crystal	system	functional	remark	Al 2p3/2 binding energy shift relative to the substrate peak [eV]
clean α-Al2O3(0001) slab	surface Al atom (bonded to 3 O, and to C and Al of the adsorbate; 0.4 Å above the adsorbate-free surface's top heavy atom) beside intact adsorbed AlEt3, at a coverage of 0.73/nm²	HSE06 ΔSCF on r2SCAN+rVV10 geometries	its lab check passed, but had no case like this; at best metastable, as a reacted form is lower	-0.56